Simulation summary

With DFT-r2SCAN, we obtain for Mo-for-W substitution at the (114)[1$\bar{1}$0] symmetric tilt grain boundary in WSi$_{2}$ with the C11b structure (W substitutional site, 2.5 Å off the boundary plane, 1 solute/0.82 nm²) (remark: not checked against measurements) a segregation energy E$_{seg}$ (zero: solute substituting in bulk WSi$_{2}$, negative: bound) of -0.04 eV.